Calculated properties

A Ga atom (bonded to 3 N at 1.87 to 1.88 Å; 0.0 Å from the defect's centre; 1.2 Å into the GaN from the interface at the Ga face (0001) of GaN) at a Ga dangling bond (backed by three N) (charge +1; 1.2 Å into the GaN from the interface at the Ga face (0001) of GaN) in a stack of HfO2/GaN(0001) interface was studied in DFT-HSE06 (remark: one small model of the interface), where its ground-state intrinsic atomic orbital charge q_IAO of Ga equals 0.96 e.
Within DFT-HSE06, a Ga atom (bonded to 4 O at 1.78 to 1.92 Å; 2.6 Å from the defect's centre; 0.9 Å into the amorphous In3GaZn2O8 from the interface) at an O vacancy with added H (charge +3; 0.9 Å into the amorphous In3GaZn2O8 from the interface) in a stack of amorphous Al2O3 on amorphous In3GaZn2O8 (remark: one small model of the interface; includes a wider rearrangement of the stack; atoms move off their sites; the passivant doesn't stay bonded at the defect) is found to have a ground-state intrinsic atomic orbital charge q_IAO of Ga of 1.12 e.
Within DFT-HSE06, a Ga atom (bonded to 3 N at 1.94 to 1.98 Å; 1.9 Å from the defect's centre; 4.0 Å into the Al0.25Ga0.75N from the interface at the N face (000-1) of Al0.25Ga0.75N) at an N vacancy (charge +1; 3.3 Å into the Al0.25Ga0.75N from the interface at the N face (000-1) of Al0.25Ga0.75N) in a stack of Si3N4/Al0.25Ga0.75N structure with polar interfaces (remark: one small model of the interface) is found to have a ground-state intrinsic atomic orbital charge q_IAO of Ga of 0.64 e.
Within DFT-HSE06, a Ga atom (bonded to 1 F at 1.83 Å and 3 N at 1.92 to 1.93 Å; bonded to the added F; 1.1 Å into the Al0.25Ga0.75N from the interface at the Ga face (0001) of Al0.25Ga0.75N) at a Ga dangling bond (backed by three N) with added F (charge 0; 0.2 Å into the Al0.25Ga0.75N from the interface at the Ga face (0001) of Al0.25Ga0.75N) in a stack of Al2O3/Al0.25Ga0.75N(0001) interface (remark: one small model of the interface; the glass has partly ordered) is found to have a ground-state intrinsic atomic orbital charge q_IAO of Ga of 0.98 e.
A Ga atom (bonded to 3 N at 1.91 to 1.93 Å and 1 F at 1.91 Å; bonded to the added F; 1.1 Å into the GaN from the interface at the Ga face (0001) of GaN) at an O vacancy with added 2 F (charge 0; 0.7 Å into the amorphous Al2O3 from the interface at the Ga face (0001) of GaN) in a stack of Al2O3 on GaN(0001) was studied in DFT-HSE06 (remark: one small model of the interface; the glass has partly ordered), where its ground-state intrinsic atomic orbital charge q_IAO of Ga equals 0.99 e.